HSEsol predicts that trigonal CsKNaSb (P-3m1) has a calculated band gap E<sub>g</sub> of 1.02 eV. r2SCAN meta-GGA gives tetragonal Mn<sub>4</sub>Ni<sub>3</sub>Cu<sub>8</sub>Au (P4/mmm) a maximum magnetic moment on an individual atom of 3.80 μ_B, a magnetization of 0.00 T, a magnitude of the spin polarization at the Fermi level of 0.00 % and an energy by which FM order is favored over the best competing order of -54 meV per magnetic atom. r²SCANh gives CuAuS2 (C2/m) a calculated minimum direct band gap of 1.61 eV, a density ρ of 6.50 g/cm³ and an energy above the convex hull of competing phases of 72 meV per atom. r²SCAN+U+rVV10 predicts that Li7CdMn6S7Br7 (P3) has a volume per atom of 23.4 Å^3/atom.